Computed values

HISS gives the H interstitial at SiO₂/4H-SiC interfaces on the two polar faces (1.5 Å into the amorphous SiO2 from interface 2, the C face, (000-1), of 4H-SiC against SiO2, bonded to 2 O at charge +1, bonded to 1 O at charge -1) (remark: one site in one model; shallow levels aren't counted; includes a wider rearrangement of the stack; the H stays a proton, with its electrons on the stack's own atoms; its depth differs with its charge) a stable charge with the Fermi level at the VBM of 4H-SiC of 1 e and a stable charge with the Fermi level at the CBM of 4H-SiC of -1 e.